Calculations on the reaction Mo(cht)(CO)3 → Mo(cht)(CO)2* + CO (Mo(cht)(CO)3 = tricarbonyl(cycloheptatriene)molybdenum) at a full inhibitor layer of trimethoxy(propyl)silane (bound by Si(nPr)(OMe)3 + H* → SiC5H13O2* + CH4O; 2.8 per nm²), less one molecule per cell, on amorphous SiO₂ with 4.1 OH/nm² (1.45 nm² cell, gas at 10 Pa) with transition-state theory on optB88-vdW//r²SCAN+rVV10 (remark: not checked against measurements; one patch of a glass that a learned potential made; the slab has a lower form; with estimated vibrations) yield a k_B T² d ln k_des/dT for the gaseous product at 250 °C of 0.31 eV and a common logarithm of k_des in s⁻¹ for the volatile product at 250 °C of 10.6.